Calculated properties

According to HSEsol, ZrGeO4(100) surface [I-4m2, #119] (t_film = 7.7 Å) has a calculated minimum direct band gap of 4.594 eV.
At the HSE06@PBE level, HfCaO2F2(11-20) surface [R3m, #160] (t_film = 7.4 Å) shows an electron affinity (EA) of 1.2 eV.
At the GGA-PBEsol level, the (100) surface of Na2LiTe3 [Cmcm] (14.1 Å film) shows an average distance from each atom to its closest neighbor of 3.016 Å, a height difference between the highest and lowest nuclei in the film of 11.39 Å and a smallest interatomic separation of 2.964 Å.
According to GGA-PBEsol, a neutral native H interstitial in PdLi2H4 [I4/mmm, #139] (periodic cell with 28 atoms) has a maximum host-atom displacement of 0.491 Å.
At the GGA-PBE level, hexagonal close-packed Al(10-10) surface (t_film = 9.9 Å) shows an average distance from each atom to its closest neighbor of 2.799 Å, a height difference between the highest and lowest nuclei in the film of 7.971 Å and a smallest interatomic separation of 2.782 Å.
At the GGA-PBE level, a Sn dopant on an In site in InAgAu3 [P3m1, #156] (1 out of 6) shows a density of states within about 0.4 eV of the Fermi energy of 0.370 states/eV per atom.
At the GGA-PBE level, Al2NiPt [Pmmm, #47] shows a density of states within about 0.2 eV of the Fermi energy of 0.378 states/eV per atom and an average band velocity magnitude at EF of 7.439 10⁵ m/s.
According to rev-vdW-DF2, a sheet of In2AsBi [P4mm, #99] (1-layer) has a density of states within about 0.2 eV of the Fermi energy of 0.310 states/eV per atom.
At the rigid-ion Morse (force field) level, Ti2GeO6 [C2, #5] (remark: doubtful) shows a polycrystalline shear modulus in the Voigt-Reuss-Hill approximation of 18.61 GPa, a VRH Young's modulus of 52.48 GPa, a highest Γ-point phonon frequency of the simulation cell of 1006 cm^-1, a mixing energy relative to GeO2 and TiO2 in the P3221 structure of 1.006 meV atom⁻¹, a Poisson's ratio (Voigt–Reuss–Hill average) of 0.410 and a vL (polycrystal) of 6.795 km s⁻¹.
At the GGA-PBEsol level, a W dopant on a Nb site (site 4 of 4) in Nb6AsP5 [C2, #5] (1 out of 30) (remark: doubtful: it includes the strain energy of another functional's geometry) shows a substitutional energy of 1.0 eV.
At the RPBE level, HgCd4Te5(100) surface [I-4, #82] (t_film = 5.1 Å) (remark: doubtful: it includes the strain energy of another functional's geometry) shows a surface energy of 0.3 J/m².
At the PBE+D3(BJ) level, a sheet of SnO2 shows a calculated maximum bandgap in the neighbourhood of the Fermi energy of 2.556 eV and a calculated E_gap (HOMO-LUMO) of 2.556 eV.